DFT (PBEsol) run on SrTiNi2Bi2 (space group R3m), biaxial ε_∥ = +1.6%, (0001) plane finished: ε_⊥ (normal to the (0001) plane) = -1.645 %
DFT (PBE) run on La2MnFeO6 (space group R-3) finished: volume per atom = 11.9 Å3/atom
PET-OMat-S (machine-learned potential) run on rhombohedral Ba2BiTaO6, +2% strain applied along the [0001] axis finished: strain energy E_s = 2.229 meV per atom, σ (uniaxial, tension positive) = 2.119 GPa
PET-OMat-S (machine-learned potential) run on YSc2InN4 (space group I-4m2), [110] axis strained by +1.6%, remaining dimensions unchanged finished: strain energy E_s = 3.148 meV per atom, σ (uniaxial, tension positive) = 4.899 GPa